Calculated properties

Q: What does PBEsol (partly with r2SCAN force constants) + T-matrix give for the point defect Sb_C in 4H-carborundum (4H polytype, hexagonal (h) C site, neutral, 1 unpaired electron) (remark: not checked against measurements; leaves out scattering by the defect's spin or reorientation; from a small supercell, whose images affect the defect strongly; sensitive to a small gap between the defect's levels)?
A: The first (lowest) phonon-scattering resonance frequency, from phase shifts, whether sharp or broad is 2.2 THz.